Calculated properties

formula & symmetry & case & theory & remark & result \\
\hline
Ti6N5 & C2/m & - & r²SCAN+D3(BJ)-ATM & - & DOS near EF (about ±0.4 eV) 0.405 states/eV per atom \\
Au4In3SnSb4 & Cm, #8 & - & r²SCAN & - & DOS near EF (about ±0.4 eV) 0.366 states/eV per atom \\
Ta2Al3 & - & (100) film, about 9 Å thick, with Ge for the outermost Al & PBEsol & - & calculated bandgap 0.00 eV \\
CaSi2O5 & P-1, #2 & B(Si) center (site 2 of 5), 1 in 8 & HISS & - & calculated energy separation between the highest filled and lowest empty states 4.192 eV; total magnetic moment per cell 1 μ_B; maximum local spin moment 0.710 μ_B \\
AcFI2 & - & Te substituting for I in a sheet, 1 in 18 & r²SCAN & doubtful & maximum local spin moment 0.688 μ_B \\
HfTeSe4 & - & sheet & HSE06 & - & EA 4.52 eV \\
GeBiSbTe4 & Pm, #6 & - & rev-vdW-DF2 & - & formation energy -0.14 eV atom⁻¹ \\
PbCuTe2 & P4/nmm & - & r²SCAN+SOC & - & DOS near EF (about ±0.4 eV) 0.284 states/eV per atom \\
Sr2UCoO6 & Fm-3m, #225 & - & PBEsol & - & formation energy -2.62 eV atom⁻¹ \\
TaMoS3Te & Imm2, #44 & V(S)^{×} center (site 2 of 3), 24-atom cell, from the pure elements & r²SCAN+rVV10 & - & formation enthalpy 3.56 eV \\
Ba2NiB2O6 & C2/m & (100) surface, 12.3 Å film & rMS-RPBEl & - & calculated bandgap 1.55 eV \\
ordered Ga0.625Al0.375P0.625As0.375 & Pm, #6 & - & HSE06 & - & calculated max. energy gap near EF 1.169 eV; calculated energy separation between the highest filled and lowest empty states 1.169 eV \\
V4N3 & Fmmm, #69 & - & PET-OMat-S (machine-learned potential) & - & average volume per atom 9.6 A^3/atom \\
TiCo & Pnma, #62 & - & r²SCAN & - & unit-cell edge length a 5.224 Å; b 4.092 Å; c 4.860 Å \\
(100)-oriented Sc4Ru3Fe surface & I4/mmm, #139 & 6.7 Å film & PBEsol & - & DOS near EF (about ±0.2 eV) 1.270 states/eV per atom; spin polarisation near the Fermi level -40.10 %; maximum local spin moment 2.397 μ_B \\
(11-20)-oriented YCuSi surface & P63/mmc, #194 & 10.2 Å film & TASK & - & DOS near EF (about ±0.2 eV) 0.274 states/eV per atom \\
chalcopyrite ZnGeAs2 & I-42d & Ta substituting for Ge, 1 in 8 & r²SCAN & - & unit-cell edge length a 5.679 Å; c 11.28 Å; average of the 4 shortest interatomic distances from the doping site 2.490 Å; volumetric strain based on volume per atom 0.887 % \\
Au7Ag3Sn2 & P2/m, #10 & Bi(Sn) center, 1 in 4 & r²SCAN & - & DOS near EF (about ±0.4 eV) 0.344 states/eV per atom \\
(010)-oriented HfMnO4 surface & P2/c, #13 & 15.4 Å film & PBEsol & not the ground state & maximum local spin moment 2.438 μ_B \\
CuInSn & P4/nmm, #129 & - & MACE-MPA-0 (machine-learned potential) & - & bulk modulus B0 56 GPa \\
(001)-oriented Na5InS4 surface & P21/m, #11 & 15.6 Å film & PET-MAD-S 1.6 (machine-learned potential) & - & surface energy per unit area 0.36 J/m² \\
(100)-oriented NaBGeO4 surface & I-4, #82 & 9.6 Å film & HSE06 & - & calculated bandgap 3.79 eV \\
Y3Ru3Zn8 & C2/m, #12 & - & PBEsol & - & unit-cell edge length a 13.14 Å; b 8.940 Å; c 4.226 Å \\
ordered MoReS3.5Se0.5 & Pm, #6 & Se(i)^{×} center, 24-atom cell, from the pure elements & rev-vdW-DF2 & doubtful: it includes the strain energy of another functional's geometry & formation enthalpy 3.27 eV \\